Simulation summary

At the PBEsol level, orthorhombic antipolar ZrO2 (space group No. 61, Pbca) containing magnesium on 6.25% of its cation sites and charge-balancing oxygen vacancies on 3.12% of its O sites (in-plane lattice fixed to the polar phase's (001) plane at 0% biaxial strain, most stable orientation of this phase, one Zr30Mg2O62 special quasirandom structure) (remark: not checked against measurements; the polar phase is strongly distorted) shows a film energy relative to the polar orthorhombic phase (Pca2_1) film of -6.8 meV per formula unit.

At the r2SCAN level, an O atom (bonded to 4 In; 3.83 Å from the defect) at an O vacancy holding one H (charge +1; as H on metal; the missing O was bonded to 2 In and 2 Zn; nearest metals Zn at 1.9 Å, In at 2.1 Å, In at 2.2 Å, Zn at 2.3 Å and Zn at 3.0 Å) in amorphous indium zinc oxide with an atomic In:Zn ratio of 1:1 (remark: such values missed their lab check; a learned potential made the glass) shows a ¹⁷O NMR quadrupolar coupling parameter C_Q of 2.05 MHz and a quadrupole asymmetry parameter η of 0.73.

At the r²SCAN on HSE06 geometries level, the complex formed by C at the Al position and a missing Al atom in α-alumina (charge +2, spin 2, about C1 symmetry, nucleus: O with 3 Al at 1.87 to 1.94 Å, 9.35 Å from the atom with the most spin, mean of 2 alike) (remark: the ground state is unsure; in a test radical the isotropic part was over 25% off the all-electron value) shows a Fermi contact hyperfine coupling a_iso of ¹⁷O of -21.7 MHz and a ¹⁷O anisotropic hfi parameter (A∥ − a)/2 of -27.0 MHz.

At the rev-vdW-DF2 level, an ordered monolayer of the alcohol C8H18O (R-OH → RO* + H*, R = octyl, H* on a surface anion) on clean wurtzite ZnO(10-10) slab (remark: this kind of calculation missed its lab check; at one density or more, protons moved, so the layer isn't quite the equation's product) shows a molecular areal density of lowest energy per molecule (candidates 2.98, 3.98 and 4.47) of 3.98 molecules/nm².